Calculated properties

[r2SCAN+rVV10] La4SiAsS2 (P2/m, monoclinic): unscreened intraband plasma energy = 3.28 eV, lowest-energy plasmon = 11.82 eV, absorptance averaged over the solar spectrum in the opaque limit = 66 %, T_vis of a 10 nm film = 54 %, energy width ΔE of the hyperbolic window = 0.00 eV, average imaginary part of the interband relative permittivity (800–2500 nm) = 4.7
[r²SCAN] Ba2AgAu (P21/m): E_f = -0.53 eV atom⁻¹
[r2SCAN+rVV10 shifted to the HSE06 gap] thulium triiodide (TmI3) (C2/m, monoclinic): zero-frequency electronic refractive index = 2.09, high-frequency dielectric constant = 4.36, index of refraction n for 589 nm light = 2.18, optical anisotropy Δn in the long-wavelength limit = 0.036, birefringence Δn at 589 nm = 0.048, Abbe number = 17
[r²SCAN] Cr2Mo5V5 (C2/m, monoclinic): computed bandgap = 0.00 eV
[HSE06] Sr2OsO6H (P1, triclinic): size of the largest magnetic moment inside any osmium atomic sphere = 0.38 μB, size of the largest magnetic moment inside any oxygen atomic sphere = 0.12 μB
[r2SCAN+U] Co2O5P (C2/c, monoclinic): elastic stiffness C11 = 279 GPa, elastic stiffness C12 = 124 GPa, elastic stiffness C13 = 103 GPa, elastic stiffness C22 = 264 GPa, elastic stiffness C23 = 100 GPa, elastic stiffness C33 = 219 GPa
[r²SCAN] Sn4Co8Y3 (P63mc, hexagonal): electronic DOS at the Fermi energy = 0.56 per eV per atom
[r²SCAN] CrRuAs (Pnma): PDOS(E_F) of chromium 3d orbitals per eV per atom of Cr = 0.035, PDOS(E_F) of ruthenium 4d orbitals per eV per atom of Ru = 0.044, PDOS(E_F) of arsenic 4s orbitals per eV per atom of As = 0.003, PDOS(E_F) of arsenic 4p orbitals per eV per atom of As = 0.011